Computed values

We ran PBEsol on Sr2HfTiO6 (strontium hafnium titanium oxide) (P4/mmm) (at 10 GPa) and found that its volume is 12.2 Å³ per atom. We ran SevenNet-0 (machine-learned potential) on CaPbZr2O6 (Amm2) and found that its volume is 14.5 Å³ per atom.